Simulation summary

4H-SiC (P63mc), Mn on C's site, on the 2a site with 4 Si neighbours at a mean 1.89 Å
functional: DD-RSH-CAM
remark: less sure for a partly filled d or f shell; a charge may not be stable; this method missed its lab check
transition level above valence band (0/-1): 3.33 eV
transition level below conduction band (0/-1): 0.01 eV

rutile TiO2 (P42/mnm, tetragonal), yttrium incorporated on the titanium sublattice (YTi)
functional: r2SCAN with HSE06 band edges
remark: less sure for a partly filled d or f shell; the host's gap is unsure; the carriers probably lie mostly on the host's atoms; this method missed its lab check
transition level above valence band (+1/-1): 0.43 eV
transition level below conduction band (+1/-1): 2.95 eV